## MnFeGa in Pnma
r²SCAN results
net magnetic moment μ: 1.92 μB/atom

## α-Bi2O2(SeO3) in Aem2
r²SCAN results
net magnetic moment μ: 0.00 μB/atom

## ScTiSb (scandium titanium antimonide) in No. 129
r²SCAN results
net magnetic moment μ: 0.00 μB/atom

## Ba3Ta2O7 in I4/mmm
HSE06 results
net magnetic moment μ: 0.05 μB/atom

## Li8CuTa7O24 (lithium copper tantalum oxide) in No. 1
r²SCAN results
remark: the magnetic order is undecided
net magnetic moment μ: 0.05 μB/atom

## Sr4CoIr3O12 in P-1
r²SCAN results
net magnetic moment μ: 0.40 μB/atom

## Ti3Pd in P4/mmm
r²SCAN results
remark: the magnetic order is undecided
net magnetic moment μ: 0.78 μB/atom

## BeAlSiO4(OH) in P21/c
r²SCAN results
net magnetic moment μ: 0.00 μB/atom

## Zr3PbC (zirconium lead carbide) in No. 62
r²SCAN results
net magnetic moment μ: 0.00 μB/atom

## Ti4GeN2 in No. 63
r²SCAN results
net magnetic moment μ: 0.00 μB/atom

## Ta2WGa2 in P4/mbm
r²SCAN results
net magnetic moment μ: 0.00 μB/atom

## Co6Zn2CN in No. 123
r²SCAN results
remark: the magnetic order is undecided
net magnetic moment μ: 0.65 μB/atom

## TlCuHfS3 (thallium copper hafnium sulfide) in No. 63
r2SCAN+rVV10 results
net magnetic moment μ: 0.00 μB/atom

## Zn2OTe in No. 122
r²SCAN results
net magnetic moment μ: 0.00 μB/atom

## Pt2CdH2 (platinum cadmium hydride) in No. 139
r²SCAN results
net magnetic moment μ: 0.00 μB/atom

## Hf3SnO8 (hafnium tin oxide) in No. 2
HSEsol results
net magnetic moment μ: 0.00 μB/atom